* TiN (space group Fm-3m), Cu migration by the vacancy mechanism, on Ti's site, paired with a vacancy of Ti: PBEsol on r2SCAN geometries (remark: not checked against measurements; activation energies built on it missed their lab check) barrier to long-range 3D migration 3.01 eV, energy of the highest solute–vacancy exchange transition state above the lowest-energy solute–vacancy pair 0.30 eV
* 0.5 ML Rh/fcc Rh(111) with random lattice-site occupation, 2 structures sampled and averaged, surface repeat unit of 100 Å²: LAK + Boltzmann transport (remark: the same calculation in r2SCAN missed its lab check) non-specularity 1 − p of electron scattering (0 if specular) 0.916, excess resistivity × film thickness per surface, thick-film limit 4.74 μΩ cm nm